r2SCAN+rVV10 run on CdSnSbP (Cc) finished: magnetic moment per atom = 0.00 μB/atom
DFT (r2SCAN) run on K2Os2O9 (P21) finished: magnetic moment per atom = 0.00 μB/atom
DFT (r2SCAN) run on Co2H (Pbcn) finished: magnetic moment per atom = 1.10 μB/atom
DFT (r2SCAN) run on TlIn3Ga4N8 (P-4) finished: magnetic moment per atom = 0.00 μB/atom
r2SCAN+U run on TlLuCoTeO7 (Imma) finished: magnetic moment per atom = 0.00 μB/atom
DFT (r2SCAN) run on β-Mn-type Mo₃Al₂C finished: magnetic moment per atom = 0.00 μB/atom
r2SCAN+rVV10 run on BPSeS₂ (P1̄) finished: magnetic moment per atom = 0.00 μB/atom
r2SCAN+U+rVV10 run on Cu₂Si₄O₉ (P2₁/c) finished: magnetic moment per atom = 0.00 μB/atom
DFT (r2SCAN) run on LaY₂W₂N₇ (Cmc2₁) finished: magnetic moment per atom = 0.00 μB/atom
r2SCAN+rVV10 run on Rh₃In₂Al (Cmmm) finished: magnetic moment per atom = 0.00 μB/atom
DFT (r2SCAN) run on MnCo6B3 (P63mc) finished: magnetic moment per atom = 1.12 μB/atom
r2SCAN+rVV10 run on Ta₂PdSe₆ (Cc) finished: magnetic moment per atom = 0.00 μB/atom
DFT (r2SCAN) run on ZrNbGa₂Al₂ (C2/m) finished: magnetic moment per atom = 0.00 μB/atom
DFT (r2SCAN) run on PtVO₄ (I4₁md) finished: magnetic moment per atom = 0.00 μB/atom
DFT (r2SCAN) run on Mn4Ni6CuGe6 (Im-3m) finished: magnetic moment per atom = 0.00 μB/atom
DFT (r2SCAN) run on Hf₃NiPt₂AlSnSb (Imm2) finished: magnetic moment per atom = 0.00 μB/atom
r2SCAN+rVV10 run on K₇BiTe₂ (Immm) finished: magnetic moment per atom = 0.00 μB/atom
OFR2 run on hcp Ni (P63/mmc) finished: magnetic moment per atom = 0.65 μB/atom; vs experiment: Ni (Fm-3m): saturation moment per atom = 0.6 μB (bulk value)
r2SCAN+rVV10 run on RaBiO₃ (Pm3̄m) finished: magnetic moment per atom = 0.00 μB/atom
DFT (r2SCAN) run on β-MgPd₃ finished: magnetic moment per atom = 0.00 μB/atom
r2SCAN+U run on ordered W₀.₅Mo₀.₅O₃ (P3) finished: magnetic moment per atom = 0.00 μB/atom
HSE06+D3 run on wurtzite aluminum arsenide finished: magnetic moment per atom = 0.00 μB/atom
DFT (r2SCAN) run on CeTh7O16 (R-3m) finished: magnetic moment per atom = 0.00 μB/atom
DFT (r2SCAN) run on RaSi₅PN₉ (Cm) finished: magnetic moment per atom = 0.00 μB/atom
r2SCAN+U run on Sm2AlCrO6 (P21/c) (remark: 4f moments left out) finished: magnetic moment per atom = 0.00 μB/atom
DFT (r2SCAN) run on BaLaPt50 (R-3) (remark: the magnetic order is undecided) finished: magnetic moment per atom = 0.14 μB/atom
r2SCANh run on La₄Ti₃O₁₂ (P2₁/c) finished: magnetic moment per atom = 0.00 μB/atom
DFT (r2SCAN) run on Co₃Al₄ (R3̄m) (remark: the magnetic order is undecided) finished: magnetic moment per atom = 0.00 μB/atom
r2SCAN+rVV10 run on CsAlTe₂ (C2/m) finished: magnetic moment per atom = 0.00 μB/atom
DFT (r2SCAN) run on Sc4GeS2 (Cmcm) finished: magnetic moment per atom = 0.00 μB/atom
DFT (r2SCAN) run on KPb₂BiSe₂S₂ (R3̄m) finished: magnetic moment per atom = 0.00 μB/atom
DFT (r2SCAN) run on ZrCoSn (P-62m) finished: magnetic moment per atom = 0.00 μB/atom